First-principles data

PET-OMAD-S (machine-learned potential) predicts that GeNiPd (P4/nmm) (+0.75% biaxial strain in the (110) plane) has a V/N of 13.4 Å³ per atom.
DFT-r2SCAN gives Ni₆P₄Y (P6̄m2) an electrical resistivity at 300 K of 34.2 μΩ cm.